DFT results

[r2SCAN+rVV10] Sc3Ir2CoSn3 (P-62m), neutral Sc vacancy, 27-atom cell: N(E) within ~0.4 eV of EF = 0.541 states/eV per atom, spin polarisation of the electronic states near the Fermi level = -11.50 %, net spin magnetization integrated over the cell = 2.78 μ_B, maximum spin magnetic moment on a single atom = 1.101 μ_B
[rev-vdW-DF2] tetragonal SrGaAlS4 (P4/nbm): volume = 23.7 Å^3/atom
[vdW-DF2] tetragonal ordered SrPd2Ge1.5Si0.5 (P-4m2): N(E) within ~0.4 eV of EF = 0.514 states/eV per atom
[DFT-r2SCAN] hexagonal-diamond Ge, Fe substitutional, 1 of 48 replaced: ΔE_sub = 2.30 eV
[WC] monoclinic ordered Ge2.5Si0.5C (Pm): calculated E_gap = 0.00 eV
[DFT-PBEsol] monoclinic MgNiF5 (C2/c), neutral native Mg interstitial, 28-atom cell, chemical potentials of the pure elements (remark: not the ground state): formation enthalpy = -6.72 eV
[r2SCAN+SOC] rhombohedral Mo3N2 (R-3c), (10-11) surface, slab thickness = 8.3 Å: work function = 4.04 eV
[GAM] tetragonal V2Ni9Ga (P4/mmm), Hg replacing Ga, 1 of 4 replaced (remark: doubtful): net spin magnetization integrated over the cell = 2.151 μ_B
[PET-OMAD-S (machine-learned potential)] cubic PtPdAuBi (F-43m), Mg replacing Bi, 1 of 8 replaced: ΔE_sub = -1.21 eV
[DFT-r2SCAN] tetragonal AuGa2Se4 (P-42m), Ge replacing Ga, 1 of 8 replaced: N(E) within ~0.4 eV of EF = 0.419 states/eV per atom
[mBEEF] cubic MgPtPdAl (F-43m), (110) surface, slab thickness = 8.7 Å: N(E) within ~0.2 eV of EF = 0.359 states/eV per atom
[DD-RSH-CAM] rhombohedral Sb2Se2Te (R3m): calculated largest eigenvalue gap in the neighborhood of the Fermi level = 0.604 eV, calculated energy gap between occupied and unoccupied states = 0.604 eV
[DFT (LDA)] tetragonal NbPd14Ag (P4/mmm), Zn replacing Pd (site 1 of 5), 1 of 28 replaced (remark: doubtful: it includes the strain energy of another functional's geometry): ΔE_sub = -1.18 eV
[r2SCAN+SOC] monoclinic Ta3W3Mo (Cm), Bi replacing W (site 1 of 3), 1 of 12 replaced: N(E) within ~0.4 eV of EF = 0.638 states/eV per atom
[DFT-PBEsol] rhombohedral ordered IrAsTe0.25Se0.75 (R3): hole effective mass (harmonic mean over directions) = 0.422 m0, G_Hill = 101.9 GPa, polycrystalline Young's modulus (Hill) = 254.6 GPa, maximum phonon frequency at Γ (simulation cell) = 274.7 cm⁻¹, median photon energy of the optical transitions = 3.570 eV, enthalpy of mixing ΔH_mix from the P213 end members IrAsTe and IrAsSe = 20.52 meV/atom
[DFT-HSE06] orthorhombic ordered Mg0.25Cd0.25Zn0.5Se (Pmm2), Hg replacing Mg, 1 of 4 replaced: ΔE_sub = 2.22 eV
[DFT-r2SCAN] rhombohedral BaCaBiBr (R-3m), neutral vacant Ca site, 32-atom cell, chemical potentials of the pure elements: formation enthalpy = 3.85 eV
[DFT-HSE06] rhombohedral CaIn2TiO6 (R3), neutral vacant O site (3-fold site), calculated in a cell of 40 atoms: calculated largest eigenvalue gap in the neighborhood of the Fermi level = 2.748 eV, calculated energy gap between occupied and unoccupied states = 2.748 eV
[TM] tetragonal CsRh2As2 (I4/mmm), (101) surface, slab thickness = 3.8 Å (remark: doubtful: it includes the strain energy of another functional's geometry): surface energy = 1.06 J/m2
[DFT (LDA)] trigonal ordered SnS0.5Se1.5 (P3m1), In replacing Sn (site 1 of 4), 1 of 12 replaced (remark: doubtful: it includes the strain energy of another functional's geometry): ΔE_sub = 0.48 eV
[DFT-PBEsol] D0c Pt3Al, Ta replacing Pt (site 1 of 2), 1 of 24 replaced: N(E) within ~0.4 eV of EF = 0.457 states/eV per atom
[DFT-r2SCAN] hexagonal Ti4SiC2Sb (P-6m2), (11-20) surface, slab thickness = 6.2 Å: work function = 3.53 eV
[DFT-PBEsol] Sr4SSe3 (P2/c), (110) surface, 11.0 Å film: surface energy = 0.63 J/m2
[BEEF-vdW] Ba3Au2In7 (C2/m): N(E) within ~0.4 eV of EF = 0.478 states/eV per atom